Computed values

At the r²SCAN level, Se on O's site in InGaZnO4 [P2/m] (Ga and Zn ordered in rows, charge +4, on the O site with 1 Ga at 1.94 Å and 3 In at 2.21 to 2.23 Å) shows a net Bader charge of one indium atom located 3.6 Å from the centre of the defect of 1.94 e, a net Bader charge of one oxygen atom located 4.2 Å from the centre of the defect of -1.29 e and a net Bader charge of one oxygen atom located 4.7 Å from the centre of the defect of -1.29 e. According to r²SCAN, the C_O–C_O center in c-In2O3 (charge state +2) has a net Bader charge of one indium atom located 2.2 Å from the centre of the defect of 1.79 e, a 2-atom average of the In net atomic charge (Bader) at 2.8 Å from the defect center of 1.90 e, a 2-atom average of the O net atomic charge (Bader) at 2.9 Å from the defect center of -1.27 e, a 2-atom average of the In net atomic charge (Bader) at 2.9 Å from the defect center of 1.90 e, a 2-atom average of the O net atomic charge (Bader) at 3.2 Å from the defect center of -1.27 e and a net Bader charge of one oxygen atom located 3.4 Å from the centre of the defect of -1.28 e. At the r²SCAN level, the As_In defect in ZB InP (charge 0, atom: In with 4 P at 2.55 to 2.57 Å, 4.2 Å from the defect) shows a net Bader charge on In in the ground state of 0.82 e and a Δq_Bader(In) relative to the pristine bulk of 0.00 e.